DFT results

[LDA] orthorhombic TiWSi4 (No. 22): ΔEf = -0.53 eV per atom
[LDA] trigonal W3SnS4Te4 (No. 156) (remark: doubtful: it includes the strain energy of another functional's geometry): ΔEf = -0.37 eV per atom